First-principles data

Y4RuPd [C2/c]; r2SCAN; magnitude of the Pd quadrupole coupling constant: 131 MHz; Pd NQR frequency ν_NQR (highest line): 37.8 MHz
EuYCuSeS2 [Cmcm]; HSE06; calculated band gap Eg: 1.5 eV
MnNi4Ga3 [R-3m]; r2SCAN; B0: 170 GPa
Hf₄Zn₃Ga [Pmm2]; r2SCAN; Hf 5d PDOS at EF (states/eV/Hf atom): 1.08; Zn 3d PDOS at EF (states/eV/Zn atom): 0.027; Ga 4s PDOS at EF (states/eV/Ga atom): 0.023; Ga 4p PDOS at EF (states/eV/Ga atom): 0.22
FeCo₇ [P4/mmm]; r2SCAN; reflectance at a wavelength of 450 nm: 53 %; reflectance at a wavelength of 550 nm: 65 %; reflectance at a wavelength of 633 nm: 64 %; reflectance at a wavelength of 650 nm: 64 %
SnBrCl [Pnma]; r2SCAN+rVV10; occupied Cl 3p band centre relative to the VBM: -2.70 eV
RbPdTe [C2/m]; r2SCAN+rVV10; CIELAB lightness L*: 49; a* value: 18; yellowness (b*): -2; C*ab: 18
Sc₂Ru₃Zn [R3̄m]; r2SCAN; imaginary part of the interband dielectric function at 0.5 eV: 81; imaginary part of the interband dielectric function at 0.75 eV: 61; imaginary part of the interband dielectric function at 1 eV: 51; imaginary part of the interband dielectric function at 1.25 eV: 40; imaginary part of the interband dielectric function at 1.5 eV: 38; imaginary part of the interband dielectric function at 2 eV: 25